First-principles data

At the r²SCAN on r²SCAN+rVV10 geometries level, reacted SnCl4 (split into Sn (on Mo) and 4 × Cl (on Mo)) on bare (110)-oriented molybdenum surface (coverage 0.89 × 10¹⁴ cm⁻²) (remark: other products may be lower) shows a work function with the adsorbate of 4.54 eV.
At the r²SCAN on r²SCAN+rVV10 geometries level, reacted Br2 (split into 2 × Br (on Co and Si)) on clean Si-Co-Si trilayer-terminated CoSi2(111) (coverage 0.91 × 10¹⁴ cm⁻²) (remark: other products may be lower) shows a work function with the adsorbate of 5.05 eV.
At the r²SCAN on r²SCAN+rVV10 geometries level, intact adsorbed NH2 on 0.25 ML O(hcp)/Ru(0001)-(2×2) (coverage 0.99 × 10¹⁴ cm⁻²) shows a work function with the adsorbate of 4.81 eV.
At the r²SCAN on r²SCAN+rVV10 geometries level, the adsorbed product of the step Hf(NMe2)4 → Hf(NMe2)3* + NMe2* on bare (111)-oriented iridium surface (coverage 0.98 × 10¹⁴ cm⁻²) (remark: the product may have lower forms) shows a work function with the adsorbate of 3.29 eV.
At the r²SCAN on r²SCAN+rVV10 geometries level, reacted GeH4 (split into GeH3 (on Ni and Si) and H (on Si)) on pristine NiSi(010) in the Pnma setting with b as the smallest lattice parameter (coverage 0.89 × 10¹⁴ cm⁻²) (remark: the thin slab distorts; the surface is metastable, as it has a lower form; other products may be lower) shows a work function with the adsorbate of 4.47 eV.
At the r²SCAN on r²SCAN+rVV10 geometries level, intact adsorbed hexafluoroacetylacetone (enol) on bare Rh(111) (coverage 1.01 per nm²) shows a work function with the adsorbate of 5.40 eV.
At the r²SCAN on r²SCAN+rVV10 geometries level, intact adsorbed AlF3 on bare (111)-oriented copper surface (coverage 1.14 × 10¹⁴ cm⁻²) shows a work function with the adsorbate of 5.78 eV.
At the r²SCAN on r²SCAN+rVV10 geometries level, intact adsorbed HNMe2 on bare, unpassivated (100) TiN (coverage 0.86 × 10¹⁴ cm⁻²) shows a work function with the adsorbate of 2.16 eV.
At the r²SCAN on r²SCAN+rVV10 geometries level, intact adsorbed NMe3 on bare, unpassivated (110) NiAl (coverage 1.08 × 10¹⁴ cm⁻²) shows a work function with the adsorbate of 3.53 eV.
At the r²SCAN on r²SCAN+rVV10 geometries level, intact adsorbed WCl5 on bare, unpassivated (110) RuAl (coverage 1.00 × 10¹⁴ cm⁻²) (remark: at best metastable, as a reacted form is lower) shows a work function with the adsorbate of 5.66 eV.
According to r²SCAN on r²SCAN+rVV10 geometries, the adsorbed product of the step MoO2Cl2 → MoOCl2* + O* on bare (0001)-oriented cobalt surface (coverage 1.19 × 10¹⁴ cm⁻²) (remark: the product may have lower forms) has a work function with the adsorbate of 5.20 eV.
According to r²SCAN on r²SCAN+rVV10 geometries, intact adsorbed Hf(NMe2)4 on bare W(110) (coverage 0.88 per nm²) (remark: at best metastable, as a reacted form is lower) has a work function with the adsorbate of 3.20 eV.
At the r²SCAN on r²SCAN+rVV10 geometries level, intact adsorbed HF on clean C54-TiSi2(001) (coverage 0.64 × 10¹⁴ cm⁻²) (remark: the thin slab distorts; the surface is metastable, as it has a lower form) shows a work function with the adsorbate of 3.81 eV.
According to r²SCAN on r²SCAN+rVV10 geometries, adsorbed atomic Cl on bare (111)-oriented aluminum surface (coverage 0.91 × 10¹⁴ cm⁻²) has a work function with the adsorbate of 4.58 eV.
At the r²SCAN on r²SCAN+rVV10 geometries level, reacted H2O (split into OH (on Ta) and H (on N)) on bare, distorted (100) surface of cubic TaN (coverage 0.65 × 10¹⁴ cm⁻²) (remark: the thin slab distorts; the surface is metastable, as it has a lower form; other products may be lower) shows a work function with the adsorbate of 3.33 eV.